Mg2ZnO3 (P-3m1), +3% biaxial strain in the (0001) plane, other dimensions held by GW (G0W0@PBEsol) → theoretical Eg (direct) 4.786 eV
Li2BaMgAsPO8 (P3) by PBEsol → theoretical Eg (direct) 4.340 eV
MgZnSiO4 (No. 74), uniaxial strain ∥ [010]: +2.4%, transverse dimensions constant by PBE+D3(BJ) → theoretical Eg (direct) 3.011 eV
CsLiTa2O6 (No. 25) by LAK → theoretical Eg (direct) 4.276 eV
HfSi5N8 (No. 6), using the GeSi5N8 cell parameters by PBE → theoretical Eg (direct) 3.291 eV
CuPt-ordered GaAlAs2 (R3m) by GW (G0W0@PBEsol) → theoretical Eg (direct) 1.838 eV
pyrochlore silver tantalate, (110)-plane biaxial strain: +2.4%, cell clamped out of plane by HSE06 → theoretical Eg (direct) 3.066 eV
ZnO (zinc oxide) by vdW-DF-C09 → theoretical Eg (direct) 0.903 eV; vs observed: band gap = 3.37 eV (300 K)